Relaxed structures from a DFT study of the etch step (*NH)(*O)2SiF + HF(g) + H2O(g) → (*NH)(*O)SiF2 + *OH + H2O(g) (HF breaking the Si-O back bond, with H2O as the proton's relay; NH in place of one of the site's O neighbours) on α-cristobalite SiO2(101) with 4.9 single silanols per nm²

They can include metastable forms, forms that only their symmetry keeps from distorting, and reference structures, such as a clean host or a free molecule. Many lattices were held, and may come from another functional. Learned potentials proposed many of the starting structures, and made any amorphous part.

A slab (2 F, 19 H, 1 N, 63 O and 32 Si atoms), relaxed in r2SCAN+rVV10 with the first 40 atoms held:
117
Lattice="12.8567 0 0 -2.0524 12.6918 0 0 0 25" pbc="T T F"
H 7.08 2.814 6
H 3.353 5.987 6
H -0.375 9.16 6
H 8.755 12.333 6
H 1.73 0.184 6.474
H 10.859 3.357 6.474
H 7.132 6.53 6.474
H 3.405 9.703 6.474
O 5.86 1.102 7.332
O 2.133 4.275 7.332
O 11.262 7.448 7.332
O 7.535 10.621 7.332
Si 6.589 2.542 7.355
Si 2.862 5.715 7.355
Si -0.866 8.888 7.355
Si 8.264 12.061 7.355
Si 2.254 0.295 7.843
O 9.267 0.518 7.774
Si 11.383 3.467 7.843
O 5.539 3.691 7.774
Si 7.656 6.64 7.843
O 1.812 6.864 7.774
Si 3.929 9.813 7.843
O 10.941 10.037 7.774
O 0 2.816 7.898
O 9.129 5.989 7.898
O 5.402 9.162 7.898
O 1.675 12.335 7.898
Si 5.232 0.017 8.345
O 2.383 1.84 8.29
Si 1.505 3.19 8.345
O 11.512 5.013 8.29
Si 10.634 6.363 8.345
O 7.785 8.186 8.29
Si 6.907 9.536 8.345
O 4.058 11.358 8.29
O 7.806 2.577 8.414
O 4.078 5.75 8.414
O 0.351 8.923 8.414
O 9.481 12.096 8.414
Si 5.377 4.893 8.844
Si 9.104 1.716 8.852
O 10.407 2.674 8.866
O 6.681 5.847 8.866
Si 1.651 8.064 8.854
O 2.953 9.022 8.867
Si 10.777 11.238 8.852
O -0.773 12.19 8.867
O 5.232 0.638 9.836
O 1.571 3.849 9.815
O 10.685 7.009 9.821
O 6.911 10.182 9.828
O 8.904 1.13 10.346
O 5.179 4.292 10.328
O 10.554 10.671 10.348
O 1.469 7.481 10.352
Si 4.578 0.4 11.29
O 0.2 2.167 11.256
Si 0.945 3.601 11.275
O 9.26 5.383 11.297
Si 10.055 6.786 11.282
O 5.531 8.522 11.302
Si 6.302 9.942 11.302
O 1.723 11.687 11.288
O 3.577 1.621 11.641
O -0.096 4.787 11.611
O 9.045 7.996 11.613
O 5.288 11.147 11.684
Si 9.49 1.369 11.84
Si 5.755 4.499 11.825
O 10.97 0.726 11.946
Si 1.996 7.663 11.875
Si 11.096 10.846 11.865
O 7.221 3.84 11.972
O -0.309 10.155 12.002
O 3.472 7.041 12.06
O 9.666 2.948 12.19
O 5.883 6.065 12.19
Si 12.491 1.092 12.332
Si 8.738 4.264 12.337
O 2.09 9.228 12.274
O -1.582 12.404 12.265
O 5.747 0.403 12.402
O 2.113 3.64 12.398
O 11.229 6.791 12.395
Si 5.01 7.417 12.376
O 7.489 9.973 12.395
Si 1.21 10.581 12.353
Si 3.439 2.788 12.758
O 4.742 3.732 12.827
Si -0.317 5.909 12.762
Si 8.796 9.105 12.769
Si 5.062 12.317 12.77
O 0.975 6.873 12.853
O 10.068 10.099 12.867
N 8.431 0.655 12.956
O -0.146 1.674 13.838
O 8.889 4.903 13.834
O 1.359 11.269 13.82
H 8.445 1.134 13.856
O 5.139 7.985 13.885
H -0.369 2.596 14.018
O -0.576 5.158 14.184
H 6.025 8.171 14.221
O 8.45 8.373 14.18
F 4.769 11.699 14.215
O 3.325 2.157 14.261
H 8.799 7.486 14.319
H 2.539 1.632 14.454
H 8.481 4.333 14.51
H 11.357 5.156 14.466
H 1.478 10.685 14.573
H 4.879 1.734 15.066
F 7.754 2.714 15.052
H 5.858 0.539 15.235
H 6.877 2.254 15.228
O 5.719 1.461 15.493

A slab (1 F, 16 H, 1 N, 62 O and 32 Si atoms), relaxed in r2SCAN+rVV10 with the first 40 atoms held:
112
Lattice="12.8567 0 0 -2.0524 12.6918 0 0 0 25" pbc="T T F"
H 7.08 2.814 6
H 3.353 5.987 6
H -0.375 9.16 6
H 8.755 12.333 6
H 1.73 0.184 6.474
H 10.859 3.357 6.474
H 7.132 6.53 6.474
H 3.405 9.703 6.474
O 5.86 1.102 7.332
O 2.133 4.275 7.332
O 11.262 7.448 7.332
O 7.535 10.621 7.332
Si 6.589 2.542 7.355
Si 2.862 5.715 7.355
Si -0.866 8.888 7.355
Si 8.264 12.061 7.355
Si 2.254 0.295 7.843
O 9.267 0.518 7.774
Si 11.383 3.467 7.843
O 5.539 3.691 7.774
Si 7.656 6.64 7.843
O 1.812 6.864 7.774
Si 3.929 9.813 7.843
O 10.941 10.037 7.774
O 0 2.816 7.898
O 9.129 5.989 7.898
O 5.402 9.162 7.898
O 1.675 12.335 7.898
Si 5.232 0.017 8.345
O 2.383 1.84 8.29
Si 1.505 3.19 8.345
O 11.512 5.013 8.29
Si 10.634 6.363 8.345
O 7.785 8.186 8.29
Si 6.907 9.536 8.345
O 4.058 11.358 8.29
O 7.806 2.577 8.414
O 4.078 5.75 8.414
O 0.351 8.923 8.414
O 9.481 12.096 8.414
Si 5.377 4.892 8.846
Si 9.1 1.717 8.853
O 10.407 2.669 8.869
O 6.682 5.846 8.866
Si 1.651 8.064 8.854
O 2.954 9.021 8.867
Si 10.779 11.239 8.853
O -0.773 12.192 8.867
O 5.236 0.649 9.83
O 1.577 3.847 9.815
O 10.684 7.003 9.826
O 6.924 10.177 9.828
O 5.183 4.291 10.331
O 8.865 1.146 10.352
O 1.466 7.482 10.35
O 10.566 10.681 10.353
Si 4.599 0.387 11.288
O 0.208 2.163 11.257
Si 0.967 3.592 11.279
O 9.267 5.352 11.277
Si 10.055 6.765 11.285
O 5.56 8.464 11.264
Si 6.291 9.904 11.285
O 1.778 11.655 11.276
O -0.08 4.776 11.615
O 9.04 7.968 11.63
O 5.233 11.073 11.647
O 3.586 1.586 11.664
Si 9.482 1.338 11.838
Si 5.729 4.479 11.84
O 10.969 0.718 11.916
Si 1.999 7.665 11.872
Si -1.756 10.859 11.873
O 7.204 3.825 12.003
O 3.471 7.031 12.049
O -0.299 10.187 12.024
O 9.634 2.916 12.217
O 5.874 6.038 12.226
Si 12.48 1.104 12.333
Si 8.727 4.247 12.318
O 2.106 9.228 12.266
O -1.596 12.413 12.293
O 5.799 0.399 12.374
O 2.127 3.614 12.401
O 11.221 6.755 12.406
Si 5.009 7.4 12.365
O 7.47 9.951 12.392
Si 1.228 10.581 12.366
Si 3.435 2.738 12.803
O 4.727 3.709 12.838
Si -0.304 5.897 12.763
O 0.973 6.878 12.847
Si 8.792 9.101 12.763
Si 5.062 12.244 12.75
N 8.484 0.523 12.949
O 10.06 10.098 12.852
O -0.246 1.699 13.84
O 8.899 4.93 13.805
H 8.9 0.437 13.871
O 5.134 8.01 13.859
O 1.296 11.221 13.856
H -0.307 2.651 13.984
O -0.544 5.141 14.187
H 6.017 8.216 14.19
O 8.453 8.392 14.19
F 4.776 11.571 14.163
O 3.302 2.113 14.285
H 2.133 11.186 14.329
H 2.65 1.418 14.42
H 8.875 7.545 14.362
H 8.378 4.538 14.512
H 11.401 5.16 14.496

A slab (2 F, 19 H, 1 N, 63 O and 32 Si atoms), relaxed in r2SCAN+rVV10 with the first 40 atoms held:
117
Lattice="12.8567 0 0 -2.0524 12.6918 0 0 0 25" pbc="T T F"
H 7.08 2.814 6
H 3.353 5.987 6
H -0.375 9.16 6
H 8.755 12.333 6
H 1.73 0.184 6.474
H 10.859 3.357 6.474
H 7.132 6.53 6.474
H 3.405 9.703 6.474
O 5.86 1.102 7.332
O 2.133 4.275 7.332
O 11.262 7.448 7.332
O 7.535 10.621 7.332
Si 6.589 2.542 7.355
Si 2.862 5.715 7.355
Si -0.866 8.888 7.355
Si 8.264 12.061 7.355
Si 2.254 0.295 7.843
O 9.267 0.518 7.774
Si 11.383 3.467 7.843
O 5.539 3.691 7.774
Si 7.656 6.64 7.843
O 1.812 6.864 7.774
Si 3.929 9.813 7.843
O 10.941 10.037 7.774
O 0 2.816 7.898
O 9.129 5.989 7.898
O 5.402 9.162 7.898
O 1.675 12.335 7.898
Si 5.232 0.017 8.345
O 2.383 1.84 8.29
Si 1.505 3.19 8.345
O 11.512 5.013 8.29
Si 10.634 6.363 8.345
O 7.785 8.186 8.29
Si 6.907 9.536 8.345
O 4.058 11.358 8.29
O 7.806 2.577 8.414
O 4.078 5.75 8.414
O 0.351 8.923 8.414
O 9.481 12.096 8.414
Si 9.104 1.717 8.857
O 10.408 2.672 8.865
Si 5.378 4.89 8.853
O 6.678 5.85 8.865
Si 1.649 8.067 8.851
O 2.957 9.016 8.869
Si 10.777 11.238 8.852
O -0.773 12.189 8.866
O 5.265 0.644 9.828
O 1.566 3.865 9.808
O 10.679 7.027 9.814
O 6.903 10.162 9.834
O 5.196 4.298 10.348
O 10.538 10.672 10.344
O 8.917 1.145 10.363
O 1.434 7.505 10.355
O 0.206 2.151 11.212
O 9.187 5.397 11.206
O 1.736 11.673 11.233
Si 4.586 0.389 11.265
Si 0.931 3.596 11.259
Si 10.005 6.792 11.253
O 5.495 8.526 11.338
Si 6.269 9.951 11.3
O 3.575 1.611 11.577
O -0.12 4.776 11.6
O 9.01 8.01 11.599
O 5.242 11.154 11.631
Si 9.474 1.405 11.867
Si 5.695 4.494 11.878
Si 1.923 7.71 11.881
Si 11.075 10.856 11.862
O -0.326 10.178 11.998
O 10.962 0.806 12.068
O 7.182 3.911 12.103
O 3.39 7.069 12.098
O 9.623 2.994 12.173
O 5.778 6.065 12.248
O -1.602 12.416 12.249
Si 12.511 1.125 12.345
Si 8.722 4.323 12.333
O 2.037 9.259 12.317
O 5.74 0.409 12.396
O 2.093 3.644 12.385
O 11.172 6.765 12.379
Si 4.934 7.429 12.386
O 7.45 9.985 12.401
Si 1.183 10.641 12.362
Si 3.378 2.72 12.742
Si -0.375 5.893 12.743
O 4.672 3.689 12.842
Si 8.764 9.115 12.762
Si 5.039 12.297 12.762
O 0.904 6.894 12.861
O 10.035 10.111 12.855
N 8.427 0.626 12.954
O -0.133 1.82 13.807
O 8.936 4.99 13.807
O 1.326 11.413 13.772
H 8.744 0.672 13.917
O 5.016 7.995 13.916
O 3.006 1.974 14.14
H 0.769 1.768 14.161
H 9.839 4.952 14.155
O -0.71 5.172 14.163
O 8.414 8.379 14.168
F 4.815 11.597 14.165
H 3.326 1.067 14.25
H -0.377 4.275 14.293
H 8.763 7.492 14.314
H 5.883 8.216 14.28
H 1.369 10.856 14.585
H 2.057 7.15 14.693
H 3.46 7.802 14.892
O 2.585 7.677 15.309
H 1.909 8.933 15.605
F 1.422 9.777 15.797

A slab (1 F, 16 H, 1 N, 62 O and 32 Si atoms), relaxed in r2SCAN+rVV10 with the first 40 atoms held:
112
Lattice="12.8567 0 0 -2.0524 12.6918 0 0 0 25" pbc="T T F"
H 7.08 2.814 6
H 3.353 5.987 6
H -0.375 9.16 6
H 8.755 12.333 6
H 1.73 0.184 6.474
H 10.859 3.357 6.474
H 7.132 6.53 6.474
H 3.405 9.703 6.474
O 5.86 1.102 7.332
O 2.133 4.275 7.332
O 11.262 7.448 7.332
O 7.535 10.621 7.332
Si 6.589 2.542 7.355
Si 2.862 5.715 7.355
Si -0.866 8.888 7.355
Si 8.264 12.061 7.355
Si 2.254 0.295 7.843
O 9.267 0.518 7.774
Si 11.383 3.467 7.843
O 5.539 3.691 7.774
Si 7.656 6.64 7.843
O 1.812 6.864 7.774
Si 3.929 9.813 7.843
O 10.941 10.037 7.774
O 0 2.816 7.898
O 9.129 5.989 7.898
O 5.402 9.162 7.898
O 1.675 12.335 7.898
Si 5.232 0.017 8.345
O 2.383 1.84 8.29
Si 1.505 3.19 8.345
O 11.512 5.013 8.29
Si 10.634 6.363 8.345
O 7.785 8.186 8.29
Si 6.907 9.536 8.345
O 4.058 11.358 8.29
O 7.806 2.577 8.414
O 4.078 5.75 8.414
O 0.351 8.923 8.414
O 9.481 12.096 8.414
Si 9.104 1.717 8.856
O 10.409 2.671 8.866
Si 5.378 4.891 8.854
O 6.68 5.849 8.865
Si 1.65 8.065 8.853
O 2.954 9.02 8.868
Si 10.779 11.239 8.851
O -0.773 12.191 8.866
O 5.25 0.641 9.831
O 1.557 3.864 9.808
O 10.673 7.026 9.813
O 6.901 10.166 9.833
O 5.198 4.3 10.348
O 10.561 10.674 10.349
O 8.911 1.141 10.36
O 1.442 7.495 10.351
O 0.187 2.155 11.21
O 9.17 5.398 11.202
Si 9.99 6.793 11.249
O 1.711 11.671 11.238
Si 4.564 0.388 11.265
Si 0.909 3.603 11.255
O 5.479 8.512 11.304
Si 6.253 9.933 11.292
O 3.557 1.607 11.593
O -0.149 4.775 11.594
O 8.996 8.015 11.587
O 5.228 11.143 11.63
Si 9.462 1.405 11.864
Si 5.691 4.507 11.88
Si 1.931 7.678 11.884
Si 11.066 10.868 11.876
O 10.947 0.803 12.076
O 7.173 3.907 12.115
O 3.398 7.049 12.09
O -0.335 10.202 12.068
O 9.61 2.992 12.171
Si 12.494 1.136 12.348
Si 8.713 4.325 12.333
O 5.786 6.072 12.255
O 2.051 9.242 12.288
O -1.613 12.428 12.262
O 5.716 0.393 12.4
O 2.071 3.65 12.38
O 11.146 6.768 12.382
Si 4.933 7.438 12.4
O 7.428 9.974 12.403
Si 1.197 10.61 12.356
Si 3.362 2.74 12.738
Si -0.393 5.9 12.737
Si 5.027 12.291 12.75
O 4.662 3.695 12.834
O 0.878 6.895 12.834
Si 8.75 9.113 12.755
O 10.012 10.123 12.849
N 8.409 0.623 12.948
O -0.15 1.83 13.811
O 8.943 4.988 13.807
O 1.374 11.318 13.818
H 8.712 0.688 13.915
O 5.047 8.047 13.895
H 9.857 4.969 14.128
O -0.756 5.171 14.15
H 0.757 1.798 14.152
O 2.984 2.017 14.151
H 5.928 8.239 14.239
O 8.43 8.375 14.167
F 4.774 11.605 14.162
H 3.355 1.139 14.302
H -0.385 4.292 14.298
H 8.743 7.471 14.283
H 2.061 10.956 14.386
